CuAu7(SeO3)8 (P1) by optB86b-vdW -> formation enthalpy -0.5 eV per atom
Ba2GaNbO6 (#225) by DFT (r2SCAN) -> theoretical bandgap 3.7 eV
WBS4 (#1) by HSE06+D3 -> theoretical minimum direct band gap 1.85 eV, theoretical energy gap including spin-orbit interaction 1.78 eV, density 4.57 g cm⁻³, E_hull (compound itself excluded from the hull) 31 meV/atom
In2BiSb (#122) by r2SCAN+rVV10 (remark: 81% if the elements aren't told apart) -> area fraction of the dominant facet family in the Wulff shape 53 %
HoPdSb (#62) by DFT (r2SCAN) -> average volume per atom 22 Å3/atom
β-Ag2Te (P21/c) by r2SCAN+rVV10 -> formation enthalpy -0.1 eV per atom [expt.: formation enthalpy = -36 kJ/mol (monoclinic, 298 K)]
Sc5Si2Sb2 (#64) by DFT (r2SCAN) -> formation enthalpy -1.0 eV per atom
thallium metaborate (#62) by r2SCAN+rVV10 -> density 6.92 g cm⁻³, E_hull (compound itself excluded from the hull) 65 meV/atom, cohesive energy of the solid 5.51 eV per atom
KC7Bi3 (#175) by r2SCAN+rVV10 -> bulk modulus K 57 GPa
NaAg2Mg2Ga3S8 (#3) by the study of doping limits (r2SCAN, against HSE06's band edges) -> p-type doping limit above the VBM 1.14 eV, CBM energy minus n-type Fermi-level pinning energy 1.12 eV, lower of the n-type and p-type doping limits 1.12 eV
Li2Cu2Mg2PH4Cl9 (#1) by DFT (r2SCAN) -> formation enthalpy -1.2 eV per atom
BeZrN2 (#156) by a learned potential, on a structure that the potential relaxed and DFT didn't -> volume after relaxation with a machine-learning interatomic potential instead of DFT 10.54 Å3/atom, energy of formation ΔEf from a machine-learned interatomic potential at the geometry optimized with that potential rather than DFT -1.306 eV per atom, energy relative to competing phases from a machine-learning potential, on a geometry optimized with the potential but not with DFT 193 meV/atom